First-principles data

Calculations on the second intermediate in the aqueous cleavage of the Si-N bond of Si(OH)F2-NHSiH3 (a cluster model of silicon nitride) by HF with H3PO4 (3 further explicit waters, etchant at 1 mol/L, its parts already together, associative path; at this point: adduct) with ωB97M-V/SMD//B3LYP-D4 yield a Wiberg bond index of the Si–N bond to the leaving group of 0.46, a partial charge on the central Si from IAO population analysis of 2.01 e and an IAO charge q(N) of the leaving atom of -0.95 e. Calculations on the first intermediate in the aqueous cleavage of the Si-N bond of Si(NHSiH3)F2-NHSiH3 (a cluster model of silicon nitride) by water (helped by NH3) (3 further explicit waters, etchant at 1 mol/L, associative path; at this point: adduct) with ωB97M-V/SMD//B3LYP-D4 yield a Wiberg bond index of the Si–N bond to the leaving group of 0.75, a partial charge on the central Si from IAO population analysis of 1.86 e, an IAO charge q(N) of the leaving atom of -1.19 e and a new-bond Si–O Wiberg index of 0.62. With ωB97M-V/SMD//B3LYP-D4, we obtain for the second intermediate in the aqueous cleavage of the Si-N bond of Si(CH3)2(NH2)-NHSiH3 (a cluster model of SiCN) by H2PO4⁻ (3 further explicit waters, etchant at 1 mol/L, associative path; at this point: adduct) a Wiberg bond index of the Si–N bond to the leaving group of 0.36, a partial charge on the central Si from IAO population analysis of 1.59 e, an IAO charge q(N) of the leaving atom of -0.94 e and a new-bond Si–O Wiberg index of 0.70. With ωB97M-V/SMD//B3LYP-D4, we obtain for the fourth transition state in the aqueous cleavage of the Si-N bond of Si(SiH3)2(NH2)-NHSiH3 (a cluster model of silicon-rich nitride) by OH⁻ (3 further explicit waters, etchant at 1 mol/L, associative path; at this point: H transfer) a Wiberg bond index of the Si–N bond to the leaving group of 0.48, a partial charge on the central Si from IAO population analysis of 1.17 e and an IAO charge q(N) of the leaving atom of -1.02 e. With ωB97M-V/SMD//B3LYP-D4, we obtain for the fourth transition state (TS4) of HF2⁻ attack on the Si-N bond of the silicon nitride model cluster SiF3-N(SiH3)2 in water (2 further explicit waters, etchant at 1 mol/L, associative path; at this point: Si-N breaks) a Wiberg bond index of the Si–N bond to the leaving group of 0.04, a partial charge on the central Si from IAO population analysis of 2.08 e and an IAO charge q(N) of the leaving atom of -1.18 e. Calculations on the second TS in the aqueous Si-N bond-breaking reaction between H3PO4 and the SiF3-NHSi(CH3)3 cluster model of SiCN (3 further explicit waters, etchant at 1 mol/L, associative path; at this point: H transfer) with ωB97M-V/SMD//B3LYP-D4 yield a Wiberg bond index of the Si–N bond to the leaving group of 0.68, a partial charge on the central Si from IAO population analysis of 1.97 e and an IAO charge q(N) of the leaving atom of -1.09 e. With ωB97M-V/SMD//B3LYP-D4, we obtain for the first transition state in the aqueous cleavage of the Si-N bond of Si(OSiH3)3-NHSiH3 (a cluster model of silicon oxynitride) by HO2⁻ (keeping its O-O bond) (3 further explicit waters, etchant at 1 mol/L, associative path; at this point: Si-O forms) a Wiberg bond index of the Si–N bond to the leaving group of 0.81, a partial charge on the central Si from IAO population analysis of 1.84 e, an IAO charge q(N) of the leaving atom of -1.18 e and a Wiberg bond order (WBO) of the forming silicon–oxygen bond of 0.17. With ωB97M-V/SMD//B3LYP-D4, we obtain for the intermediate in the aqueous cleavage of the Si-N bond of Si(OSiH3)3-NHSiH3 (a cluster model of silicon oxynitride) by H3PO4 with H3O⁺ (3 further explicit waters, etchant at 1 mol/L, its parts already together, associative path; at this point: adduct) a Wiberg bond index of the Si–N bond to the leaving group of 0.41, a partial charge on the central Si from IAO population analysis of 1.85 e and an IAO charge q(N) of the leaving atom of -0.93 e. With ωB97M-V/SMD//B3LYP-D4, we obtain for the second intermediate in the aqueous cleavage of the Si-N bond of SiF3-N(SiH3)2 (a cluster model of silicon nitride) by H3PO4 (6 further explicit waters, etchant at 1 mol/L, associative path; at this point: adduct) a Wiberg bond index of the Si–N bond to the leaving group of 0.46, a partial charge on the central Si from IAO population analysis of 2.00 e, an IAO charge q(N) of the leaving atom of -1.12 e and a new-bond Si–O Wiberg index of 0.65. Calculations on the first intermediate of Si-N bond cleavage in the SiCN cluster model Si(CH3)2(NH2)-NHSiH3 by H3PO4 in the presence of H3O⁺ in aqueous solution (3 further explicit waters, etchant at 1 mol/L, its parts already together, associative path; at this point: adduct) with ωB97M-V/SMD//B3LYP-D4 yield a Wiberg bond index of the Si–N bond to the leaving group of 0.77, a partial charge on the central Si from IAO population analysis of 1.57 e, an IAO charge q(N) of the leaving atom of -1.14 e and a new-bond Si–O Wiberg index of 0.37. Calculations on the fourth intermediate in the aqueous cleavage of the Si-N bond of Si(OSiH3)(NH2)2-NHSiH3 (a cluster model of silicon oxynitride) by H2F3⁻ (3 further explicit waters, etchant at 1 mol/L, associative path; at this point: adduct) with ωB97M-V/SMD//B3LYP-D4 yield a Wiberg bond index of the Si–N bond to the leaving group of 0.48, a partial charge on the central Si from IAO population analysis of 1.84 e and an IAO charge q(N) of the leaving atom of -0.97 e. Calculations on the first transition state in the aqueous cleavage of the Si-N bond of Si(NH2)2(OH)-NHSiH3 (a cluster model of silicon nitride) by H3PO4 (1 further explicit water, etchant at 1 mol/L, associative path; at this point: Si-O forms and H transfer) with ωB97M-V/SMD//B3LYP-D4 (remark: the vibrations don't confirm a saddle) yield a Wiberg bond index of the Si–N bond to the leaving group of 0.84, a partial charge on the central Si from IAO population analysis of 1.84 e and an IAO charge q(N) of the leaving atom of -1.19 e. Calculations on the intermediate in the aqueous cleavage of the Si-N bond of SiH(OH)2-NHSiH3 (a cluster model of silicon nitride) by OH⁻ with N(CH3)4⁺ (3 further explicit waters, etchant at 1 mol/L, its parts already together, associative path; at this point: adduct) with ωB97M-V/SMD//B3LYP-D4 yield a Wiberg bond index of the Si–N bond to the leaving group of 0.73, a partial charge on the central Si from IAO population analysis of 1.57 e and an IAO charge q(N) of the leaving atom of -1.18 e. With ωB97M-V/SMD//B3LYP-D4, we obtain for the third intermediate of the wet etch of SiCN by aqueous HF, for cleavage of the Si-N bond of the cluster SiF3-NHCH3 (3 further explicit waters, etchant at 1 mol/L, associative path; at this point: adduct) a Wiberg bond index of the Si–N bond to the leaving group of 0.45, a partial charge on the central Si from IAO population analysis of 1.98 e, an IAO charge q(N) of the leaving atom of -0.62 e and a new-bond Si–O Wiberg index of 0.40. With ωB97M-V/SMD//B3LYP-D4, we obtain for the fifth transition state in the aqueous cleavage of the Si-N bond of SiF3-NHSi(NH2)3 (a cluster model of silicon nitride) by F⁻ (3 further explicit waters, etchant at 1 mol/L, associative path; at this point: Si-N breaks) a Wiberg bond index of the Si–N bond to the leaving group of 0.08, a partial charge on the central Si from IAO population analysis of 2.01 e and an IAO charge q(N) of the leaving atom of -1.02 e. With ωB97M-V/SMD//B3LYP-D4, we obtain for the fifth transition state in the aqueous cleavage of the Si-N bond of Si(NH2)2F-NHSiH3 (a cluster model of silicon nitride) by HF2⁻ (6 further explicit waters, etchant at 1 mol/L, associative path; at this point: Si-N breaks) a Wiberg bond index of the Si–N bond to the leaving group of 0.12, a partial charge on the central Si from IAO population analysis of 1.89 e and an IAO charge q(N) of the leaving atom of -1.00 e. Calculations on the earliest intermediate in H3O⁺-mediated aqueous hydrolysis of the Si-N linkage of the silicon nitride cluster model Si(OH)3-NHSiH3 (4 further explicit waters, etchant at 1 mol/L, associative path; at this point: adduct) with ωB97M-V/SMD//B3LYP-D4 yield a Wiberg bond index of the Si–N bond to the leaving group of 0.43, a partial charge on the central Si from IAO population analysis of 1.86 e and an IAO charge q(N) of the leaving atom of -0.94 e. Calculations on the seventh intermediate in the aqueous cleavage of the Si-N bond of Si(NH2)3-N(SiH3)2 (a cluster model of silicon nitride) by HF with H3PO4 (3 further explicit waters, etchant at 1 mol/L, its parts already together, associative path; at this point: adduct) with ωB97M-V/SMD//B3LYP-D4 yield a Wiberg bond index of the Si–N bond to the leaving group of 0.73, a partial charge on the central Si from IAO population analysis of 1.76 e, an IAO charge q(N) of the leaving atom of -1.34 e and a new-bond Si–O Wiberg index of 0.82. Calculations on the fifth intermediate in the aqueous cleavage of the Si-N bond of Si(NH2)2F-N(SiH3)2 (a cluster model of silicon nitride) by water (helped by NH3) (3 further explicit waters, etchant at 1 mol/L, associative path; at this point: adduct) with ωB97M-V/SMD//B3LYP-D4 yield a Wiberg bond index of the Si–N bond to the leaving group of 0.59, a partial charge on the central Si from IAO population analysis of 1.79 e and an IAO charge q(N) of the leaving atom of -1.32 e. With ωB97M-V/SMD//B3LYP-D4, we obtain for the second transition state in the aqueous cleavage of the Si-N bond of Si(OH)3-NHSi(OH)3 (a cluster model of silicon nitride) by OH⁻ with N(CH3)4⁺ (3 further explicit waters, etchant at 1 mol/L, its parts already together, associative path; at this point: H transfer) a Wiberg bond index of the Si–N bond to the leaving group of 0.48, a partial charge on the central Si from IAO population analysis of 1.83 e and an IAO charge q(N) of the leaving atom of -1.08 e. Calculations on the fifth intermediate in the aqueous cleavage of the Si-N bond of SiF3-NHSi(OH)3 (a cluster model of silicon nitride) by water (helped by H3PO4) (3 further explicit waters, etchant at 1 mol/L, associative path; at this point: adduct) with ωB97M-V/SMD//B3LYP-D4 yield a Wiberg bond index of the Si–N bond to the leaving group of 0.44, a partial charge on the central Si from IAO population analysis of 1.95 e and an IAO charge q(N) of the leaving atom of -0.97 e. With ωB97M-V/SMD//B3LYP-D4, we obtain for INT2 of the aqueous acid hydrolysis of the Si–N bond in the Si(NH2)2(OH)–NHSiH3 silicon nitride model cluster with H3O⁺ (6 further explicit waters, etchant at 1 mol/L, associative path; at this point: adduct) a Wiberg bond index of the Si–N bond to the leaving group of 0.76, a partial charge on the central Si from IAO population analysis of 1.77 e and an IAO charge q(N) of the leaving atom of -1.18 e. Calculations on the first TS of Si-N bond scission by H3PO4 in aqueous solution (Si(OH)3-NHSiH3 cluster model of silicon nitride) (4 further explicit waters, etchant at 1 mol/L, associative path; at this point: Si-O forms) with ωB97M-V/SMD//B3LYP-D4 yield a Wiberg bond index of the Si–N bond to the leaving group of 0.51, a partial charge on the central Si from IAO population analysis of 1.87 e, an IAO charge q(N) of the leaving atom of -0.95 e and a Wiberg bond order (WBO) of the forming silicon–oxygen bond of 0.18. With ωB97M-V/SMD//B3LYP-D4, we obtain for TS2 for Si–N cleavage in Si(CH3)(NH2)2-NHSiH3 (SiCN cluster model) by H3PO4 + H3O⁺ in water (3 further explicit waters, etchant at 1 mol/L, its parts already together, associative path; at this point: H transfer) a Wiberg bond index of the Si–N bond to the leaving group of 0.68, a partial charge on the central Si from IAO population analysis of 1.68 e and an IAO charge q(N) of the leaving atom of -1.07 e. Calculations on the first reaction intermediate as water cleaves the Si-N bond of SiF3-NHSiF3 (a Si₃N₄ cluster model) in aqueous solution (3 further explicit waters, in pure water, associative path; at this point: adduct) with ωB97M-V/SMD//B3LYP-D4 yield a Wiberg bond index of the Si–N bond to the leaving group of 0.71, a partial charge on the central Si from IAO population analysis of 2.01 e, an IAO charge q(N) of the leaving atom of -1.23 e and a new-bond Si–O Wiberg index of 0.57. With ωB97M-V/SMD//B3LYP-D4, we obtain for the first intermediate of Si-N bond cleavage by OH⁻ in the silicon nitride cluster model Si(NH2)3-NH2 in aqueous solution (2 further explicit waters, etchant at 1 mol/L, associative path; at this point: adduct) a Wiberg bond index of the Si–N bond to the leaving group of 0.65, a partial charge on the central Si from IAO population analysis of 1.69 e, an IAO charge q(N) of the leaving atom of -1.00 e and a new-bond Si–O Wiberg index of 0.51. With ωB97M-V/SMD//B3LYP-D4, we obtain for the third intermediate in the aqueous cleavage of the Si-N bond of Si(NH2)3-NH2 (a cluster model of silicon nitride) by acid hydrolysis with H3O⁺ (4 further explicit waters, etchant at 1 mol/L, associative path; at this point: adduct) a Wiberg bond index of the Si–N bond to the leaving group of 0.83, a partial charge on the central Si from IAO population analysis of 1.74 e, an IAO charge q(N) of the leaving atom of -1.04 e and a new-bond Si–O Wiberg index of 0.72. With ωB97M-V/SMD//B3LYP-D4, we obtain for the third intermediate in the aqueous cleavage of the Si-N bond of Si(NH2)F2-NHSiH3 (a cluster model of silicon nitride) by F⁻ with NH4⁺ (3 further explicit waters, etchant at 1 mol/L, its parts already together, associative path; at this point: adduct) a Wiberg bond index of the Si–N bond to the leaving group of 0.61, a partial charge on the central Si from IAO population analysis of 1.88 e, an IAO charge q(N) of the leaving atom of -1.15 e and a new-bond Si–O Wiberg index of 0.56. Calculations on the intermediate in the aqueous cleavage of the Si-N bond of Si(OSiH3)2(NH2)-NHSiH3 (a cluster model of silicon oxynitride) by OH⁻ with N(CH3)4⁺ (3 further explicit waters, etchant at 1 mol/L, its parts already together, associative path; at this point: adduct) with ωB97M-V/SMD//B3LYP-D4 yield a Wiberg bond index of the Si–N bond to the leaving group of 0.74, a partial charge on the central Si from IAO population analysis of 1.76 e and an IAO charge q(N) of the leaving atom of -1.17 e. With ωB97M-V/SMD//B3LYP-D4, we obtain for the second transition state in the aqueous cleavage of the Si-N bond of Si(NHSiH3)2(NH2)-NHSiH3 (a cluster model of silicon nitride) by two HF (3 further explicit waters, etchant at 1 mol/L, its parts already together, associative path; at this point: 2 H transfers) a Wiberg bond index of the Si–N bond to the leaving group of 0.63, a partial charge on the central Si from IAO population analysis of 1.75 e and an IAO charge q(N) of the leaving atom of -1.10 e. Calculations on the second transition state in the aqueous cleavage of the Si-N bond of SiF3-N(SiH3)2 (a cluster model of silicon nitride) by F⁻ (2 further explicit waters, etchant at 1 mol/L, associative path; at this point: Si-O forms) with ωB97M-V/SMD//B3LYP-D4 yield a Wiberg bond index of the Si–N bond to the leaving group of 0.67, a partial charge on the central Si from IAO population analysis of 1.97 e, an IAO charge q(N) of the leaving atom of -1.34 e and a Wiberg bond order (WBO) of the forming silicon–oxygen bond of 0.12. With ωB97M-V/SMD//B3LYP-D4, we obtain for the fourth transition state in the aqueous cleavage of the Si-N bond of SiF3-N(SiH3)2 (a cluster model of silicon nitride) by acetic acid (3 further explicit waters, etchant at 1 mol/L, associative path; at this point: Si-O forms and 3 H transfers) a Wiberg bond index of the Si–N bond to the leaving group of 0.46, a partial charge on the central Si from IAO population analysis of 1.93 e, an IAO charge q(N) of the leaving atom of -1.09 e and a Wiberg bond order (WBO) of the forming silicon–oxygen bond of 0.27.